We ran HISS on the O-site F dopant in low-density a-InGaZnO$_4$ (5.24 g/cc) (at the oxygen site bound to gallium at 1.86 and 1.88 Å and to zinc at 2.04 Å before defect formation) (remark: a learned potential made the glass; not checked against measurements; one site in one model; a lower form exists) and found that its Fermi level, counted upwards from the conduction band minimum, at which the ion takes two electrons and parts into a neutral O vacancy and a distant ion (charge +1) is 0.37 eV.